HgSc2Se2Te2 (space group C2), -1.5% biaxial strain in the (001) plane by GGA-PBEsol → minimum optical phonon frequency ω_min at the Γ point (imaginary modes negative) 22.54 cm⁻¹
AlGa3N4 (space group I-42m, #121) by r²SCAN → minimum optical phonon frequency ω_min at the Γ point (imaginary modes negative) 209.4 cm⁻¹
AlCr2B (space group P6_3/mmc, #194), -0.8% uniaxial strain along [11-20] by r²SCAN → minimum optical phonon frequency ω_min at the Γ point (imaginary modes negative) 118.3 cm⁻¹
L12 TiAl3 (space group Pm-3m), -0.5% uniaxial strain along [110] by r²SCAN → minimum optical phonon frequency ω_min at the Γ point (imaginary modes negative) 271.4 cm⁻¹
Mn2SrNAs (space group Cmcm, #63), on the lattice of CaMn2NAs by GGA-PBEsol → minimum optical phonon frequency ω_min at the Γ point (imaginary modes negative) 136.9 cm⁻¹
LiKSO4 (space group I-4) by r²SCAN (remark: doubtful: two programs disagree under PBEsol) → minimum optical phonon frequency ω_min at the Γ point (imaginary modes negative) -28.68 cm⁻¹
HfZrNiSi3 (space group Amm2) by GGA-PBEsol → minimum optical phonon frequency ω_min at the Γ point (imaginary modes negative) 105.7 cm⁻¹
AlFe2Mn (space group Fm-3m, #225) by DFT-LDA (remark: not the ground state) → minimum optical phonon frequency ω_min at the Γ point (imaginary modes negative) 241.9 cm⁻¹